harmonic transition-state theory on RPBE//rev-vdW-DF2 gives the reaction SiH2N(C(CH3)(NCH3))(CH3)* → SiHN(C(CH3)(NCH3))(CH3)* + H* on Co/Si-terminated CoSi2(110) a log10 k$_{f}$(200 °C) in s⁻¹ of 12.2, a log10 k$_{f}$(300 °C) in s⁻¹ of 12.4, a log10 k$_{f}$(400 °C) in s⁻¹ of 12.5 and a log10(k$_{rev}$/s⁻¹) at 300 °C, per site at unit coverages of 12.5.

harmonic transition-state theory on RPBE//rev-vdW-DF2 gives Al(CH$_{3}$)$_{3}$(a) → Al(CH$_{3}$)$_{2}$(a) + CH$_{3}$(a) on iodine-precovered molybdenum (110) at 5.3 I nm⁻² (slab cell with a surface area of 1.12 nm²) (remark: getting through the layer probably has a higher barrier; DFT didn't follow the whole path; may be too fast, as any rise to the separated fragments isn't counted; the reactant is unbound in this method, so this means little) a log10 k$_{f}$(200 °C) in s⁻¹ of -3.9, a log10 k$_{f}$(300 °C) in s⁻¹ of -1.6 and a log10 k$_{f}$(400 °C) in s⁻¹ of 0.0.

harmonic transition-state theory on optB88-vdW//rev-vdW-DF2 predicts that I elimination from SiI$_{2}$OC(CH$_{3}$)(CHC(CH$_{3}$)(O))* on Sc/Si-terminated ScSi(010), lattice axes ordered c < a < b, yielding SiIOC(CH$_{3}$)(CHC(CH$_{3}$)(O))* + I* (remark: the same calculation in rev-vdW-DF2 missed its lab check on barriers; further bonds break past the saddle) has a log10 k$_{f}$(200 °C) in s⁻¹ of 11.4, a log10 k$_{f}$(300 °C) in s⁻¹ of 11.7, a log10 k$_{f}$(400 °C) in s⁻¹ of 11.8 and a log10(k$_{rev}$/s⁻¹) at 300 °C, per site at unit coverages of 2.2.

harmonic transition-state theory on RPBE//rev-vdW-DF2 gives the reaction Si2H6* → SiH3SiH2* + H* on Co/Si-terminated CoSi(100) precovered with 3.4 CO per nm² (1.17 nm² cell) (remark: it may split as it lands; no saddle was found on the path) a log10 k$_{f}$(200 °C) in s⁻¹ of 12.8, a log10 k$_{f}$(300 °C) in s⁻¹ of 12.9 and a log10 k$_{f}$(400 °C) in s⁻¹ of 12.9.

harmonic transition-state theory on RPBE//rev-vdW-DF2 gives *SiBr$_{2}$N(CH$_{3}$)$_{2}$ → *SiBrN(CH$_{3}$)$_{2}$ + *Br on Mo$_{5}$Si$_{3}$(110) (Si-terminated) a log10 k$_{f}$(200 °C) in s⁻¹ of 10.5, a log10 k$_{f}$(300 °C) in s⁻¹ of 10.9, a log10 k$_{f}$(400 °C) in s⁻¹ of 11.3 and a log10(k$_{rev}$/s⁻¹) at 300 °C, per site at unit coverages of 1.4.

harmonic transition-state theory on optB88-vdW//rev-vdW-DF2 predicts that the reaction Ti(N(CH3)2)2Cl2* + Si* → Ti(N(CH3)2)2Cl* + SiCl* on Si/Ti-terminated C54-TiSi2(131) (axes a < b < c) (remark: the same calculation in rev-vdW-DF2 missed its lab check on barriers; the saddle has no imaginary mode on a rigid slab; the barrier may be too low, as DFT didn't follow the whole path) has a log10 of the forward rate constant in s⁻¹ at 200 °C, per site at unit coverages of 0.4, a log10 of the forward rate constant in s⁻¹ at 300 °C, per site at unit coverages of 2.9, a log10 of the forward rate constant in s⁻¹ at 400 °C, per site at unit coverages of 4.6 and a log10(k$_{rev}$/s⁻¹) at 300 °C, per site at unit coverages of 2.2.

harmonic transition-state theory on optB88-vdW//rev-vdW-DF2 predicts that splitting of CH$_{2}$CH* into CH$_{2}$* + CH* on the mixed hafnium/nitrogen-terminated HfN(100) surface (remark: the same calculation in rev-vdW-DF2 missed its lab check on barriers) has a log10 k$_{f}$(200 °C) in s⁻¹ of -7.0, a log10 k$_{f}$(300 °C) in s⁻¹ of -3.5, a log10 k$_{f}$(400 °C) in s⁻¹ of -1.1 and a log10(k$_{rev}$/s⁻¹) at 300 °C, per site at unit coverages of 6.4.

harmonic transition-state theory on RPBE//rev-vdW-DF2 predicts that the surface reaction RuCl4* + AlH2* ⟶ AlH2Cl* + RuCl3* on the Al/Ru-terminated RuAl(110) slab (remark: further bonds break past the saddle) has a log10 of the forward rate constant in s⁻¹ at 200 °C, per site at unit coverages of 2.2, a log10 of the forward rate constant in s⁻¹ at 300 °C, per site at unit coverages of 4.0, a log10 of the forward rate constant in s⁻¹ at 400 °C, per site at unit coverages of 5.3 and a log10(k$_{rev}$/s⁻¹) at 300 °C, per site at unit coverages of -2.8.